Calculated properties

orthorhombic Co3Mn2Ni (space group #65) by r2SCAN meta-GGA -> formation energy -0.06 eV per atom
Pr2ZrS5 (space group Pnma) by HSE06 hybrid DFT (remark: 4f levels left out) -> calculated least direct gap 1.80 eV, calculated band gap with spin-orbit coupling 1.78 eV
orthorhombic Al2Cu2O5 (space group #33), (203) surface by r2SCAN+U (remark: may be polar) -> surface energy 1.32 J/m²
orthorhombic Ce7O24Pa2Pt2Y2 (space group #71) by HSE06 hybrid DFT -> calculated band gap 1.86 eV
Sc3WRu4 (space group R-3m), (12-38) surface by r2SCAN meta-GGA -> surface energy 2.58 J/m²
rhombohedral Au2C2Ti3 (space group #166), (0001) surface by DFT (PBEsol) -> surface energy 0.93 J/m²
monoclinic Ge24Ta11Tc (space group #5) by r2SCAN meta-GGA -> shear modulus 96 GPa, Young's modulus 238 GPa
Ta3W2Ni4 (space group P4/mmm) by r2SCAN meta-GGA -> root-mean-square Fermi velocity 4.41 10⁵ m/s, plasma frequency along a 4.46 eV, plasma frequency along b 4.46 eV, plasma frequency along c 1.92 eV